{"formula": "the reaction Ir(acac)3* → Ir(acac)2* + acac* on Ir(111) precovered with 15.5 Zn per nm²", "case": "1.61 nm² cell, acac: acetylacetonate", "xc": "optB88-vdW//rev-vdW-DF2", "remark": "the same calculation in rev-vdW-DF2 missed its lab check on clean surfaces' barriers", "activation energy from the adsorbed reactant [eV]": 1.91, "transition-state energy relative to the gas-phase reactant [eV]": 1.20}
{"formula": "the reaction HCOOH* → HCO* + OH* on Rh(111) precovered with 1.9 (MeCp) per nm²", "case": "1.57 nm² cell", "xc": "optB88-vdW//rev-vdW-DF2", "remark": "the same calculation in rev-vdW-DF2 missed its lab check on clean surfaces' barriers", "activation energy from the adsorbed reactant [eV]": 0.32, "reverse activation energy relative to the separately adsorbed products [eV]": 0.51}
{"formula": "reaction Ru(tmm)(CO)3* → Ru(tmm)(CO)2* + CO* on Ru(10-15) precovered with 11.8 H per nm²", "case": "1.69 nm² cell, tmm: trimethylenemethane", "xc": "r2SCAN+rVV10//rev-vdW-DF2", "remark": "the same calculation in rev-vdW-DF2 missed its lab check on clean surfaces' barriers; a ligand is bound by another atom than usual", "activation energy from the adsorbed reactant [eV]": 0.02}
{"formula": "elementary step CH3CH2OH* → CH3CH2O* + H* on C6H6-covered Mo(110) with 1.7 preadsorbed C6H6 per nm²", "case": "in-plane cell area 1.75 nm²", "xc": "rev-vdW-DF2", "remark": "this method missed its lab check on clean surfaces' barriers", "activation energy from the adsorbed reactant [eV]": 0.12, "reverse activation energy relative to the separately adsorbed products [eV]": 1.79}